At the r2SCAN+rVV10 and r2SCAN level, GaGeSbSe (space group P3m1, No. 156) shows an elastic stiffness C11 of 95.6 GPa, an elastic stiffness C12 of 22.2 GPa, an elastic stiffness C13 of 15.4 GPa, an elastic stiffness C33 of 24.1 GPa, an elastic stiffness C44 of 11.1 GPa and an elastic stiffness C14 of -6.2 GPa. At the r2SCAN+rVV10 and r2SCAN level, ZnMgSe2 (space group Pmn21, No. 31) shows an elastic stiffness C11 of 89.1 GPa, an elastic stiffness C12 of 46.2 GPa, an elastic stiffness C13 of 37.2 GPa, an elastic stiffness C22 of 90.7 GPa, an elastic stiffness C23 of 40.5 GPa and an elastic stiffness C33 of 97.9 GPa. At the r2SCAN meta-GGA level, CuNd3GeS7 (space group P63, No. 173) shows an elastic stiffness C11 of 124 GPa, an elastic stiffness C12 of 40.7 GPa, an elastic stiffness C13 of 50.9 GPa, an elastic stiffness C33 of 95.8 GPa and an elastic stiffness C44 of 37.4 GPa. According to r2SCAN+U and HSE06, CrSO4·3H2O (space group Cc, No. 9) has an elastic stiffness C11 of 53.2 GPa, an elastic stiffness C12 of 27.3 GPa, an elastic stiffness C13 of 31.3 GPa, an elastic stiffness C22 of 60.2 GPa, an elastic stiffness C23 of 28.5 GPa and an elastic stiffness C33 of 107 GPa. At the r2SCAN and HSE06 level, GaCu2GdSr2O7 (space group Ima2, No. 46) shows an elastic stiffness C11 of 187 GPa, an elastic stiffness C12 of 78.1 GPa, an elastic stiffness C13 of 72.0 GPa, an elastic stiffness C22 of 233 GPa, an elastic stiffness C23 of 87.3 GPa and an elastic stiffness C33 of 258 GPa. At the r2SCAN meta-GGA level, Ta3AsP6O24 (space group R3, No. 146) shows an elastic stiffness C15 of 2.2 GPa. At the r2SCAN+U and HSE06 level, Cr2FeSeS3 (space group Cm, No. 8) shows an elastic stiffness C44 of 56.7 GPa, an elastic stiffness C55 of 47.2 GPa, an elastic stiffness C66 of 26.2 GPa, an elastic stiffness C15 of -3.7 GPa, an elastic stiffness C25 of 3.6 GPa and an elastic stiffness C35 of -7.4 GPa. At the r2SCAN meta-GGA level, Cu3POSe3 (space group Cm, No. 8) shows an elastic stiffness C11 of 73.9 GPa, an elastic stiffness C12 of 32.2 GPa, an elastic stiffness C13 of 35.9 GPa, an elastic stiffness C22 of 119 GPa, an elastic stiffness C23 of 45.1 GPa and an elastic stiffness C33 of 73.9 GPa. At the r2SCAN+rVV10 and r2SCAN level, GaLaSe2 (space group Pm, No. 6) shows an elastic stiffness C11 of 102 GPa, an elastic stiffness C12 of 47.5 GPa, an elastic stiffness C13 of 38.7 GPa, an elastic stiffness C22 of 103 GPa, an elastic stiffness C23 of 39.1 GPa and an elastic stiffness C33 of 138 GPa. According to r2SCAN+rVV10 and r2SCAN, ZnHgSe2 (space group Pmn21, No. 31) has an elastic stiffness C11 of 83.4 GPa, an elastic stiffness C12 of 51.4 GPa, an elastic stiffness C13 of 38.6 GPa, an elastic stiffness C22 of 90.7 GPa, an elastic stiffness C23 of 39.1 GPa and an elastic stiffness C33 of 100 GPa. At the r2SCAN meta-GGA level, Nb2AgLaO7 (space group I-4m2, No. 119) shows an elastic stiffness C11 of 272 GPa, an elastic stiffness C12 of 36.0 GPa, an elastic stiffness C13 of 77.6 GPa, an elastic stiffness C33 of 118 GPa, an elastic stiffness C44 of 6.5 GPa and an elastic stiffness C66 of 61.4 GPa. At the r2SCAN meta-GGA level, In2Cu2SiS6 (space group Cc, No. 9) shows an elastic stiffness C46 of -2.6 GPa. According to r2SCAN+rVV10 and r2SCAN, Cd3ZnTe4 (space group I-42m) has an elastic stiffness C11 of 57.9 GPa, an elastic stiffness C12 of 38.7 GPa, an elastic stiffness C13 of 38.7 GPa, an elastic stiffness C33 of 57.5 GPa, an elastic stiffness C44 of 22.0 GPa and an elastic stiffness C66 of 22.2 GPa. According to r2SCAN+rVV10 and PBEsol+U, MnZn4Te5 (space group I-4, No. 82) has an elastic stiffness C16 of 7.2 GPa. At the r2SCAN and HSE06 level, gadolinium calcium oxyborate (Ca4GdO(BO3)3) (space group Cm, No. 8) shows an elastic stiffness C44 of 28.9 GPa, an elastic stiffness C55 of 45.3 GPa, an elastic stiffness C66 of 53.1 GPa, an elastic stiffness C15 of 2.7 GPa, an elastic stiffness C25 of -0.1 GPa and an elastic stiffness C35 of 4.6 GPa. At the r2SCAN meta-GGA level, CsCdPO4 (space group P21) shows an elastic stiffness C46 of 2.4 GPa. According to r2SCAN+rVV10 and r2SCAN, MoW3Te2Se6 (space group P-6m2, No. 187) has an elastic stiffness C11 of 184 GPa, an elastic stiffness C12 of 39.6 GPa, an elastic stiffness C13 of 11.1 GPa, an elastic stiffness C33 of 47.5 GPa and an elastic stiffness C44 of 16.5 GPa. At the r2SCAN+rVV10 and r2SCAN level, hafnium pentatelluride (HfTe5) (space group Cm, No. 8) shows an elastic stiffness C46 of 0.6 GPa. According to r2SCAN+U and HSE06, GaSnMoO6 (space group P42nm) has an elastic stiffness C11 of 295 GPa, an elastic stiffness C12 of 189 GPa, an elastic stiffness C13 of 165 GPa, an elastic stiffness C33 of 440 GPa, an elastic stiffness C44 of 116 GPa and an elastic stiffness C66 of 202 GPa. According to r2SCAN meta-GGA, AlSiP (space group P3m1, No. 156) has an elastic stiffness C11 of 175 GPa, an elastic stiffness C12 of 53.4 GPa, an elastic stiffness C13 of 43.3 GPa, an elastic stiffness C33 of 189 GPa, an elastic stiffness C44 of 48.7 GPa and an elastic stiffness C14 of -13.7 GPa. According to r2SCAN meta-GGA, KLaSi(CN2)4 (space group P21212) has an elastic stiffness C44 of 17.2 GPa, an elastic stiffness C55 of 11.2 GPa and an elastic stiffness C66 of 33.8 GPa. At the r2SCAN+U+rVV10 and HSE06 level, NH4VO(PO4)·H2O (space group P21, No. 4) shows an elastic stiffness C11 of 106 GPa, an elastic stiffness C12 of 21.7 GPa, an elastic stiffness C13 of 13.1 GPa, an elastic stiffness C22 of 93.8 GPa, an elastic stiffness C23 of 16.4 GPa and an elastic stiffness C33 of 8.6 GPa. At the r2SCAN+rVV10 and r2SCAN level, C10H24BrN2NaO5 (space group C2, No. 5) shows an elastic stiffness C11 of 26.6 GPa, an elastic stiffness C12 of 15.6 GPa, an elastic stiffness C13 of 15.4 GPa, an elastic stiffness C22 of 31.1 GPa, an elastic stiffness C23 of 13.7 GPa and an elastic stiffness C33 of 28.3 GPa. At the r2SCAN meta-GGA level, Co2TaScSb2 (space group Pmn21, No. 31) shows an elastic stiffness C11 of 263 GPa, an elastic stiffness C12 of 102 GPa, an elastic stiffness C13 of 77.3 GPa, an elastic stiffness C22 of 254 GPa, an elastic stiffness C23 of 76.6 GPa and an elastic stiffness C33 of 287 GPa. At the r2SCAN meta-GGA level, Tl4CdV5O15Cl (space group P4) shows an elastic stiffness C11 of 104 GPa, an elastic stiffness C12 of 51.2 GPa, an elastic stiffness C13 of 23.0 GPa, an elastic stiffness C33 of 26.0 GPa, an elastic stiffness C44 of 13.4 GPa and an elastic stiffness C66 of 26.0 GPa. According to r2SCAN meta-GGA, Ba3GeO5 (space group P-43m, No. 215) has an elastic stiffness C11 of 101 GPa, an elastic stiffness C12 of 65.5 GPa and an elastic stiffness C44 of 32.0 GPa. At the r2SCAN and PBEsol+U level, HfMnSr2S5 (space group Cmc21, No. 36) shows an elastic stiffness C44 of 27.1 GPa, an elastic stiffness C55 of 29.0 GPa and an elastic stiffness C66 of 31.1 GPa. At the r2SCAN meta-GGA level, Al3GaAs4 (space group P-43m, No. 215) shows an elastic stiffness C11 of 117 GPa, an elastic stiffness C12 of 54.3 GPa and an elastic stiffness C44 of 58.5 GPa. According to r2SCAN meta-GGA, YSiF7 (space group P21, No. 4) has an elastic stiffness C11 of 140 GPa, an elastic stiffness C12 of 71.4 GPa, an elastic stiffness C13 of 56.4 GPa, an elastic stiffness C22 of 89.3 GPa, an elastic stiffness C23 of 24.6 GPa and an elastic stiffness C33 of 178 GPa. According to r2SCAN meta-GGA, ZnMgS2 (space group Pna21, No. 33) has an elastic stiffness C44 of 23.9 GPa, an elastic stiffness C55 of 22.4 GPa and an elastic stiffness C66 of 26.2 GPa. According to r2SCAN+U and HSE06, RuFeLaSrO6 (space group Pc, No. 7) has an elastic stiffness C11 of 272 GPa, an elastic stiffness C12 of 141 GPa, an elastic stiffness C13 of 141 GPa, an elastic stiffness C22 of 250 GPa, an elastic stiffness C23 of 114 GPa and an elastic stiffness C33 of 291 GPa. According to r2SCAN meta-GGA, In7GeIrO8 (space group F-43m, No. 216) has an elastic stiffness C11 of 241 GPa, an elastic stiffness C12 of 80.7 GPa and an elastic stiffness C44 of 39.1 GPa.